Calculated properties

formula & space group & system & functional & remark & result \\
\hline
orthorhombic AuPb2Pt & Pmma, no. 51 & - & LDA & - & electronic density of states near the Fermi level (within about 0.2 eV) 0.455 states/eV per atom \\
NbW4V5 & P4/mmm & - & PET-OMat-S (machine-learned potential) & without LO-TO splitting & highest Γ-point phonon frequency 298 cm-1 \\
orthorhombic Mg3S2SeTeZn & Fmm2, no. 42 & - & r2SCAN & - & electron band mass 0.23 m0 \\
rhombohedral C3N4Zr7 & R-3m, no. 166 & under uniaxial strain of -1.5% in the [11-20] direction & r2SCAN & - & mean transverse normal strain 0.326 % \\
monoclinic AlNi6Tl3Y2 & C2/m, no. 12 & +2% isotropic strain within the (100) plane & PBEsol & - & electronic density of states near the Fermi level (within about 0.4 eV) 0.860 states/eV per atom; total energy per atom referenced to zero strain 4.645 meV/atom; average in-plane stress (tensile positive) 2.157 GPa \\
orthorhombic Cl2ORu & Immm, no. 71 & at 2 GPa & vdW-DF-cx & - & electronic density of states near the Fermi level (within about 0.2 eV) 0.245 states/eV per atom; mean Fermi speed 7.173 10⁵ m/s \\
tetragonal Cu2NiSn & P4/nmm, no. 129 & lattice parameters set to Ag2NiSn values & r2SCAN & - & electronic density of states near the Fermi level (within about 0.2 eV) 0.521 states/eV per atom \\
Ca3SeO6 & R-3 & - & SCAN+rVV10 & - & ΔH_f -2.48 eV/atom \\